At the HSE level, F substituting for P in MoP (P-6m2) (25% F) shows a density of states within about 0.4 eV of the Fermi level of 0.349 states/eV per atom.
According to r2SCAN+rVV10, Ti5Cu2Ni (I4/mmm) (remark: doubtful: the average over energy may be far from the value at the Fermi level itself, and can even change the other way) has a density of states within about 0.4 eV of the Fermi level of 1.466 states/eV per atom.